Within r2SCAN+rVV10, BaTh2ZnP4 in Cmcm is found to have a minimum zinc–phosphorus bond distance d_min of 2.38 angstrom, a minimum thorium–phosphorus bond distance d_min of 2.85 angstrom and a minimum barium–phosphorus bond distance d_min of 3.23 angstrom. SnBiSb2 in R-3m was studied in r2SCAN+rVV10, where its minimum tin–antimony bond distance d_min equals 3.06 angstrom and its minimum bismuth–antimony bond distance d_min equals 3.15 angstrom. Within r2SCAN+rVV10, Zn2BeCl6 in C2/c, #15 is found to have a minimum beryllium–chlorine bond distance d_min of 2.02 angstrom and a minimum zinc–chlorine bond distance d_min of 2.25 angstrom. Sc2PdGa in P4/mmm, #123 was studied in DFT-r2SCAN, where its minimum scandium–gallium bond distance d_min equals 2.88 angstrom and its minimum scandium–palladium bond distance d_min equals 2.88 angstrom. V3MoRh4 in Pmma, #51 was studied in DFT-r2SCAN, where its minimum vanadium–rhodium bond distance d_min equals 2.64 angstrom and its minimum molybdenum–rhodium bond distance d_min equals 2.67 angstrom. Within DFT-r2SCAN, CaCd3O4 in Cmmm, #65 is found to have a minimum cadmium–oxygen bond distance d_min of 2.35 angstrom and a minimum calcium–oxygen bond distance d_min of 2.36 angstrom. Fe13Ge3 in Amm2, #38 was studied in DFT-r2SCAN, where its shortest Fe–Fe distance equals 2.41 angstrom and its minimum iron–germanium bond distance d_min equals 2.43 angstrom. LaIrPdGe2 in P4/nmm was studied in DFT-r2SCAN, where its minimum iridium–germanium bond distance d_min equals 2.43 angstrom, its minimum palladium–germanium bond distance d_min equals 2.56 angstrom and its minimum lanthanum–germanium bond distance d_min equals 3.26 angstrom.